{"compound": "hexagonal MoN", "space_group": "P6₃/mmc", "system": "dilute limit of S doping", "method": "r²SCAN", "remark": "it replaces N", "E_sol at the solubility limit [eV]": 2.49, "volume change [Å³ per solute atom]": 8.9}
{"compound": "Cu3Ag", "space_group": "P4/mmm", "system": "dilute La solute", "method": "r²SCAN", "remark": "it replaces Ag", "E_sol at the solubility limit [eV]": 2.07, "volume change [Å³ per solute atom]": 17.9}
{"compound": "cementite-type Pd₃Si", "system": "dilute limit of As doping", "method": "r²SCAN", "remark": "it replaces Si", "E_sol at the solubility limit [eV]": 0.04, "volume change [Å³ per solute atom]": 4.4}
{"compound": "cubic Hf₂C", "space_group": "Fd-3m", "system": "dilute limit of Al doping", "method": "r²SCAN", "remark": "it replaces Hf", "E_sol at the solubility limit [eV]": 2.91, "volume change [Å³ per solute atom]": -5.1}
{"compound": "trigonal Ti₆Sn₂O", "space_group": "P-3m1", "system": "dilute limit of Co doping", "method": "r²SCAN", "remark": "it replaces Ti", "E_sol at the solubility limit [eV]": 0.91, "volume change [Å³ per solute atom]": -4.1, "magnetic moment of the solute atom [μB]": 1.8}
{"compound": "CoNiSi4", "space_group": "P4/mmm", "system": "dilute B solute on Si's site", "method": "r²SCAN", "E_sol at the solubility limit [eV]": 1.57, "volume change [Å³ per solute atom]": -5.7}
{"compound": "B1 ScSe", "system": "dilute limit of Si doping", "method": "r²SCAN", "remark": "it replaces Se", "E_sol at the solubility limit [eV]": 0.04, "volume change [Å³ per solute atom]": 2.9}
{"compound": "B2 CoAl", "system": "dilute limit of Mn doping", "method": "r²SCAN", "remark": "it replaces Al", "E_sol at the solubility limit [eV]": 0.39, "volume change [Å³ per solute atom]": 0.9, "magnetic moment of the solute atom [μB]": 3.4}
{"compound": "orthorhombic ScPtZn", "space_group": "Cmcm", "system": "dilute limit of S doping", "method": "r²SCAN", "remark": "it replaces Pt", "E_sol at the solubility limit [eV]": 1.57, "volume change [Å³ per solute atom]": 3.6}
{"compound": "L21 Rh₂CuSn", "system": "dilute limit of Zn doping", "method": "r²SCAN", "remark": "it replaces Cu", "E_sol at the solubility limit [eV]": -0.24, "volume change [Å³ per solute atom]": 1.2}
{"compound": "HfTiN2", "space_group": "P4/mmm", "system": "dilute O solute on N's site", "method": "r²SCAN", "E_sol at the solubility limit [eV]": 0.66, "volume change [Å³ per solute atom]": 1.3}
{"compound": "FeSi-type MnSi", "system": "dilute limit of P doping", "method": "r²SCAN", "remark": "it replaces Si", "E_sol at the solubility limit [eV]": 0.37, "volume change [Å³ per solute atom]": -1.7, "magnetic moment of the solute atom [μB]": -0.1}
{"compound": "NiPd2Te2", "space_group": "Ibam", "system": "dilute Ga solute", "method": "r²SCAN", "remark": "it replaces Te", "E_sol at the solubility limit [eV]": 0.68, "volume change [Å³ per solute atom]": -7.7}
{"compound": "orthorhombic Ni₂Si", "space_group": "Pnma", "system": "dilute limit of Au doping", "method": "r²SCAN", "remark": "it replaces Si", "E_sol at the solubility limit [eV]": 1.05, "volume change [Å³ per solute atom]": 7.8}
{"compound": "tetragonal ordered Sn₀.₇₅Ge₀.₂₅", "space_group": "P-4m2", "system": "dilute limit of Au doping", "method": "r²SCAN", "remark": "it replaces Ge", "E_sol at the solubility limit [eV]": 0.70, "volume change [Å³ per solute atom]": -0.2}
{"compound": "tetragonal CoGa₃", "space_group": "P4₂/mnm", "system": "dilute limit of Se doping", "method": "r²SCAN", "remark": "it replaces Co", "E_sol at the solubility limit [eV]": 2.18, "volume change [Å³ per solute atom]": 11.4}
{"compound": "MnB4", "space_group": "Pnnm", "system": "dilute La solute on Mn's site", "method": "r²SCAN", "E_sol at the solubility limit [eV]": 13.85, "volume change [Å³ per solute atom]": 18.5}
{"compound": "hexagonal TaRu₇", "space_group": "P-6m2", "system": "dilute limit of Cu doping", "method": "r²SCAN", "remark": "it replaces Ru", "E_sol at the solubility limit [eV]": 0.40, "volume change [Å³ per solute atom]": -1.5}
{"compound": "Ba2Ir3O9", "space_group": "I23", "system": "dilute Zn solute", "method": "r²SCAN", "remark": "it replaces Ir", "E_sol at the solubility limit [eV]": 1.60, "volume change [Å³ per solute atom]": 0.4}
{"compound": "rhombohedral Eu₂Mn₅Al₁₂", "space_group": "R-3m", "system": "dilute limit of Sn doping", "method": "r²SCAN", "remark": "it replaces Mn", "E_sol at the solubility limit [eV]": 0.92, "volume change [Å³ per solute atom]": 8.6}
{"compound": "cubic Co₂FeAl", "space_group": "Fm-3m", "system": "dilute limit of Ga doping", "method": "r²SCAN", "remark": "it replaces Al", "E_sol at the solubility limit [eV]": 0.00, "volume change [Å³ per solute atom]": 0.3}
{"compound": "B2 MnNi", "system": "dilute limit of Al doping", "method": "r²SCAN", "remark": "it replaces Mn", "E_sol at the solubility limit [eV]": 0.21, "volume change [Å³ per solute atom]": -1.7}
{"compound": "AlB2-type ScB₂", "system": "dilute limit of Rh doping", "method": "r²SCAN", "remark": "it replaces Sc", "E_sol at the solubility limit [eV]": 0.85, "volume change [Å³ per solute atom]": -6.9}
{"compound": "fluorite-type PtSn₂", "system": "dilute limit of Mo doping", "method": "r²SCAN", "remark": "it replaces Pt", "E_sol at the solubility limit [eV]": 0.87, "volume change [Å³ per solute atom]": -5.0, "vacancy–solute binding energy at the most strongly binding neighbor site [eV]": -0.56}